Simulation summary

Formula, Space group, System, Method, Remark, Result
PdCo3SiGe3, "Cm, No. 8", under biaxial strain of -1.6% in the (100) plane, HISS, -, calculated bandgap 0.00 eV
Li7Au2 intermetallic, "P-31m, No. 162", -, DFT-PBEsol, -, V/N 16.4 Å^3/atom
PdTe (palladium telluride), "Fm-3m, No. 225", under biaxial strain of +1.5% in the (001) plane, DFT-r2SCAN, -, lowest ω_opt(Γ) (< 0 if imaginary) 120.2 cm^-1
TiInSn, Cmcm, -, DFT-r2SCAN, -, density of states within about 0.2 eV of the Fermi energy 0.541 states/eV per atom
Sb3SeS, "Cmcm, No. 63", -, r2SCAN+D3(BJ), -, V/N 26.8 Å^3/atom
C3H6MoN2O6, "P2_1/m, No. 11", external pressure of 3 GPa, DFT-HSE06, -, calculated bandgap 3.98 eV
As4Te5, "P2_1/m, No. 11", external pressure of 2 GPa, HSE06+D3, -, unit cell dimension a 7.695 Å; lattice parameter b 8.387 Å; lattice parameter c 8.456 Å; density 5.826 g/cm^3; average distance from each atom to its closest neighbor 2.562 Å; shortest As–neighbor distance in the first coordination shell 2.475 Å
Cu2TeBr6, "R-3, No. 148", -, r2SCAN+D3(BJ), -, Hill shear modulus 8.70 GPa; Hill Young's modulus EH 22.52 GPa; elastic stiffness coefficient c11 41.18 GPa; elastic stiffness coefficient c12 16.97 GPa; elastic stiffness coefficient c13 8.14 GPa
RuPt3 intermetallic, "Pm-3m, No. 221", -, rSCAN, doubtful: it includes the strain energy of another functional's geometry, heat of formation 0.08 eV atom⁻¹
CuAu5In2, Pmm2, -, TM, "doubtful: the k-mesh, or the interpolation on it, may be too coarse", density of states within about 0.2 eV of the Fermi energy 0.327 states/eV per atom
Mg3Hg4Se2Te5, R3m, -0.8% uniaxial strain along [0001], DFT-HSE06, -, calculated bandgap 0.59 eV
chalcopyrite CuBSe2, -, external pressure of 12 GPa, PET-OMAD-S (machine-learned potential), -, V/N 15.0 Å^3/atom
ScAu6Zn intermetallic, "P4/mmm, No. 123", -, DFT-r2SCAN, -, V/N 17.5 Å^3/atom
TaB3, R-3m, -, DFT-PBEsol, -, V/N 8.8 Å^3/atom
FeCo2Ge (iron cobalt germanide), "P4/mmm, No. 123", -, MACE-MPA-0 (machine-learned potential), -, Hill shear modulus 74.72 GPa; Hill Young's modulus EH 199.6 GPa; elastic stiffness coefficient c11 321.3 GPa; elastic stiffness coefficient c12 94.99 GPa; elastic stiffness coefficient c13 188.9 GPa; elastic stiffness coefficient c33 231.4 GPa
TiVSn2S8, P-3m1, "-3.6% biaxial strain in the (0001) plane, other dimensions held", DFT (LDA), -, density of states within about 0.4 eV of the Fermi energy 0.306 states/eV per atom; spin polarisation near the Fermi level 39.58 %; maximum spin magnetic moment on a single atom 0.990 μ_B